{"formula": "rock salt MgSe (001)", "case": "film thickness 8.2 Å", "xc": "r2SCAN", "surface energy [J/m^2]": 0.42}
{"formula": "Si2CGe (11-20)", "sg": "P3m1, No. 156", "case": "film thickness 6.8 Å", "xc": "PET-OMAD-S (machine-learned potential)", "surface energy [J/m^2]": 0.56}
{"formula": "ordered MgCl1.5Br0.5 (11-20)", "sg": "P-6m2, No. 187", "case": "film thickness 4.3 Å", "xc": "PBEsol", "surface energy [J/m^2]": 0.07}
{"formula": "ThCr2Si2-type BaPd2As2", "sg": "I4/mmm", "case": "(100) surface, 9.0 Å film", "xc": "PET-OMat-S (machine-learned potential)", "surface energy [J/m^2]": 0.51}